{"formula": "InGaZnO4", "sg": "P2/m, monoclinic", "case": "defect pair of a Ga-on-Zn antisite and the Zn vacancy (Ga_Zn–V_Zn), Ga and Zn ordered in rows, charge 0, spin 1/2, about Cs symmetry, nucleus: Ga with 5 O at 1.86 to 2.15 Å, 4.47 Å from the atom with the most spin, mean of 2 alike", "xc": "r2SCAN on HSE06 geometries", "remark": "this charge is never the stable one; the isotropic part lacks core polarization; in a test radical the isotropic part was over 25% off the all-electron value", "isotropic hyperfine parameter a(⁶⁹Ga) [MHz]": -10.4, "dipolar hyperfine coupling T(⁶⁹Ga) (A∥ = A_iso + 2T) [MHz]": 0.40}
{"formula": "amorphous Al2O3 with 7.2 OH per nm²", "case": "FC6H4NH2 adsorbed, 1.11 nm² cell", "xc": "r2SCAN+rVV10", "remark": "one patch of a glass that a learned potential made; the slab has a lower form", "shift in the slab cell's dipole moment caused by adsorption (positive end towards vacuum counted as positive) [e Å]": 0.25, "ZPE correction to the adsorption energy [eV]": 0.09, "adsorption entropy from harmonic vibrational frequencies at 250 °C and 1 bar [J/(mol K)]": -197}
{"formula": "clean Mo(110)", "case": "reaction HfCl4 → HfCl3* + Cl* (dissociative adsorption), 1.12 nm² cell", "xc": "rev-vdW-DF2//r2SCAN+rVV10", "remark": "not checked against measurements", "adsorption energy before reaction (negative if bound) [eV]": -2.88, "energy of the product relative to the separated reactants [eV]": -2.85, "product energy referenced to the separated reactants, at the energetically preferred site found [eV]": -2.90}
{"formula": "non-crystalline SiO2 with 4.1 surface OH groups per square nanometer", "case": "reaction [C2H3O2]* + Hf(OiPr)4 → OiPr* + [C2H3O2]Hf(OiPr)3 (Hf(OiPr)4 = tetraisopropoxohafnium) at a full inhibitor layer of acetic acid (bound by AcOH + OH* → C2H3O2* + H2O; 3.4 per nm²), less one molecule per cell,, 1.45 nm² cell", "xc": "r2SCAN+rVV10", "remark": "an unconfirmed saddle; one patch of a glass that a learned potential made; the slab has a lower form", "Bader charge of the reacting Si atom at the transition state [e]": 3.31, "Bader charge of the reacting Hf atom at the transition state [e]": 2.68}
{"formula": "the gas-phase dissociative ionization e⁻ + TiF2Cl2 → TiF2Cl⁺ + Cl + 2 e⁻", "xc": "r2SCAN-D4//ωB97X-D3(BJ)", "remark": "not checked against measurements", "thermochemical threshold Eth(0 K) [eV]": 13.21}
{"formula": "H diffusion in Ru toward the stepped (10-15) surface", "case": "1.0 H atoms/nm², from its most stable site up to 2.15 Å deep to that on the surface, no tunneling", "xc": "RPBE + harmonic transition-state theory on rescaled rev-vdW-DF2 geometries and vibrations", "log₁₀ k (T = 200 °C, k in s⁻¹)": 9.8, "log₁₀ k (T = 300 °C, k in s⁻¹)": 10.4, "log₁₀ k (T = 400 °C, k in s⁻¹)": 10.8}
{"formula": "the reaction CH3CH2CH3* → CH3CH2CH2* + H* on N/Ti-terminated TiN(100)", "xc": "harmonic transition-state theory on optB88-vdW//rev-vdW-DF2", "remark": "the same calculation in rev-vdW-DF2 missed its lab check on barriers", "log10 kf(200 °C) in s⁻¹": -3.4, "log10 kf(300 °C) in s⁻¹": -0.8, "log10 kf(400 °C) in s⁻¹": 1.1, "300 °C reverse rate constant per site at unit coverages, log10(k/s⁻¹)": 7.4, "reactive sticking coefficient at 300 °C (log10)": -12.5}
{"formula": "hydroxylated monoclinic HfO2(-111), with 2.3 terminal OH and 2.3 bridging OH per nm²", "case": "Hf atom (in C13H17Hf; bonded to 11 C, and to O of the surface) of the adsorbed product of the step O-H* + Hf(MeCp)2Me(OMe) → O-Hf(MeCp)2Me* + MeOH, coverage 0.76 per nm²", "xc": "r2SCAN ΔSCF on r2SCAN+rVV10 geometries", "remark": "not checked against measurements; the product may have lower forms; less sure for a transition metal in a compound", "core-level Hf 4f7/2 binding-energy shift (relative to Hf bonded to O and 11 C in gaseous Hf(MeCp)2Me(OMe)) [eV]": -0.25, "initial-state part of the Hf 4f7/2 shift (relative to Hf bonded to O and 11 C in gaseous Hf(MeCp)2Me(OMe)) [eV]": 0.70, "final-state (screening) part of the Hf 4f7/2 shift (relative to Hf bonded to O and 11 C in gaseous Hf(MeCp)2Me(OMe)) [eV]": -0.95}
{"formula": "MgAl2O4 glass", "case": "reaction Al-O + H2O → Al-OH + H-O of one molecule with one Al-O bond, at one 1.83 Å bond picked for a low transition state, with the attacked Al bonded to 4 O, and the leaving O to 3 Al at angles of 112° and 131° to the bond", "xc": "rev-vdW-DF2 on r2SCAN+rVV10 geometries", "remark": "barely checked against measurements; a learned potential made the glass; other bonds change too; probably about 0.2 eV too low, to judge by coupled cluster on molecules; the search is unsure in glasses with a metal; includes a lasting rearrangement of the glass", "energy of the activated complex relative to the free gas and the bare glass [eV]": 0.03}
{"formula": "[Cu(C2H3O2)(H2O)](aq) + C2H3O2⁻(aq) ⇌ [Cu(C2H3O2)2]⁻(aq) + H2O", "case": "ligand, in any protonation state: acetate", "xc": "ωB97M-V/SMD//B3LYP-D4 with 12 explicit outer waters", "remark": "this method missed its lab check; the method's mean absolute error on like measurements is 1.8 log units", "log stability constant (log₁₀ K) at 25 °C": 0.8, "standard Gibbs free energy of reaction at 25 °C [kJ mol⁻¹]": -4.6}
{"formula": "interstitial H near the SiO2/Si(110) interface", "case": "7.7 Å into the Si from interface 1, bonded to 2 Si at charge +1, bonded to 1 Si at charge -1", "xc": "r²SCAN", "remark": "one site in one model; shallow levels aren't counted", "equilibrium trap charge state with EF at Ev of Si [e]": 1, "stable charge state at the Si CBM [e]": -1}
{"formula": "isolated neutral Li–Bi atom pair", "case": "lowest electronic state found, relative to the separate atoms", "xc": "scalar-relativistic LDA", "remark": "not checked against measurements; lacks spin-orbit coupling, which matters here", "interaction potential at an internuclear distance of 0.7 Å [eV]": 160.2, "interaction potential at an internuclear distance of 0.8 Å [eV]": 100.5, "interaction potential at an internuclear distance of 0.9 Å [eV]": 63.91, "interaction potential at an internuclear distance of 1 Å [eV]": 41.33, "interaction potential at an internuclear distance of 1.1 Å [eV]": 27.18, "interaction potential at an internuclear distance of 1.2 Å [eV]": 18.14}